DFT results

Calculations on a nearest-neighbor Ge_Si–O_C pair in 4H-SiC (4H polytype, charge +2, on the C site with 4 Si at 1.88 to 1.90 Å and the Si site with 4 C at 1.89 to 1.90 Å, atom: O with 3 Si at 1.94 Å and 1 Ge at 2.24 Å, part of the defect) with r2SCAN ΔSCF (remark: such values missed their lab check) yield an O 1s core-level binding energy shift relative to substitutional O on the C site in charge state +2 of -0.16 eV, an initial-state term of ΔEB(O 1s) (reference: O on the C site, defect charge +2) of -0.18 eV and a final-state component of the O 1s CLS (vs. O_C with q = +2) of 0.02 eV.
With ωB97X-D3(BJ), we obtain for the gas-phase protolysis Pt(CH3)2CpCl + HCl → Pt(CH3)CpCl2 + CH4 an entropy change at 298 K and 1 bar from the separated reactants to the singlet activated complex of step 2 of 2 of -127.8 J/(mol K) and a zero-point energy contribution to the transition-state enthalpy relative to the separated reactants (singlet pathway, step 2 of 2) of 8.0 kJ/mol.
With r2SCAN+rVV10//rev-vdW-DF2, we obtain for an adlayer of cod on Al/Cu-terminated θ-CuAl2(101) (1.88 nm² cell, cod: 1,5-cyclooctadiene) (remark: not checked against measurements; lies above a mixture of thinner and denser layers in rev-vdW-DF2) an average adsorption energy per adsorbate at a coverage of 1.1 nm⁻² (negative if bound) of -0.78 eV and an average adsorption energy per adsorbate at a coverage of 2.7 nm⁻² (negative if bound) of -0.82 eV.
Calculations on HCOOH(ad) → CHOH(ad) + O(ad) on EtCp/Mo(110) (EtCp precoverage 2.3 × 10¹⁴ cm⁻²) (supercell area of 1.75 nm²) with optB88-vdW//rev-vdW-DF2 (remark: the same calculation in rev-vdW-DF2 missed its lab check on clean surfaces' barriers) yield an Ea from the adsorbed reactant of 0.61 eV and an ETS − E(separately adsorbed products) of 1.66 eV.
Calculations on a nearest-neighbor B_Si–C_N pair in β-Si3N4 (P63/m) (N site with 3 Si ligands, mean bond length 1.73 Å, net spin moment 1 μB when the charge is +1 and 0 μB when it is 0) with DD-r2SCAN (remark: other motions may carry the capture; from an extrapolated curve; such barriers missed their lab check, and real ones can be far lower) yield a Marcus barrier for electron capture in charge state +1 of 1.37 eV.
Calculations on SiHCl3 adsorbed on Si-terminated CoSi2(111) precovered with 2.7 Me-amd per nm² (1.49 nm² cell, Me-amd: N,N'-dimethylacetamidinate) with rev-vdW-DF2 (remark: the layer has a lower arrangement that the search missed) yield a Bader net charge Q_ads of -0.04 e, a work-function difference between the surface with and without the adsorbate of 0.15 eV and a highest harmonic vibrational frequency of the adsorbate of 2206 cm^-1.
Calculations on Os on Sn's site in rutile SnO2 (P42/mnm) (charge +3, spin 1/2, about D2h symmetry, nucleus: Sn with 6 O at 2.05 to 2.12 Å, 5.87 Å from the atom with the most spin, mean of 4 alike) with HSE06 hybrid DFT (remark: the isotropic part lacks core polarization) yield an a_iso(¹¹⁹Sn) of -14.2 MHz and an axial component b of the tin-119 hyperfine tensor (A∥ = A_iso + 2b) of -1.13 MHz.
Calculations on an In atom (bonded to 6 O; 2.65 Å from the defect) at interstitial H (charge -1; as a hydroxyl; nearest metals Zn at 2.3 Å, Ga at 2.5 Å, In at 2.7 Å, In at 3.0 Å and Ga at 3.1 Å) in amorphous In-Ga-Zn oxide (In:Ga:Zn = 2:3:1) with LAK on r2SCAN geometries (remark: such values missed their lab check, which had only other elements; a learned potential made the glass; it may ionize in a larger cell; metals trap two of the electrons, and in HSE06 such forms are almost never as stable as charge +1; includes a lasting rearrangement of the glass) yield a C_Q (e²qQ/h) of ¹¹⁵In of 150 MHz.
Calculations on the gas-phase protolysis SiH3N(CH3)2 + CH3SH → SiH2(N(CH3)2)(SCH3) + H2 with transition-state theory with Eckart tunneling on PW6B95-D3(BJ)//ωB97X-D3(BJ) (remark: the same calculation in ωB97M-V missed its lab check on rates) yield a log10(k∞/cm³ molecule⁻¹ s⁻¹) at 100 °C of -35.8, a log10(k∞/cm³ molecule⁻¹ s⁻¹) at 200 °C of -31.4, a log10(k∞/cm³ molecule⁻¹ s⁻¹) at 300 °C of -28.5 and a log10(k∞/cm³ molecule⁻¹ s⁻¹) at 400 °C of -26.4.
Calculations on a C_Al center in cubic Al4Sb3As (P-43m) (chemically ordered alloy) with r2SCAN+rVV10 yield a Q_Bader(C), q = +1 of -1.03 e, a Q_Bader(C), q = 0 of -0.92 e and a Q_Bader(C), q = -1 of -0.85 e.
Calculations on substitutional F on the O site in amorphous In-Zn-O (In:Zn = 2:1) with HISS (remark: a learned potential made the glass; not checked against measurements; a lower hop is often missed; one hop doesn't show how mobile it is; the sites that gave a value needn't be typical) yield a standard deviation across sites of the lowest single-hop activation energy of F, charge +1 of 0.37 eV.
Calculations on an O atom (bonded to 1 N at 1.54 Å and 2 Al at 1.77 to 1.84 Å; bonded to the added N; 5.1 Å into the amorphous Al2O3 from the interface) at an O vacancy with added N (charge +1; 5.3 Å into the amorphous Al2O3 from the interface) in a stack of amorphous Al2O3/amorphous InGaZn4O7 heterostructure with r2SCAN ΔSCF on HSE06 geometries (remark: atoms' shifts narrowly missed their lab check; one small model of the interface) yield a defect-induced shift in the O 1s binding energy of the same atom of 2.23 eV.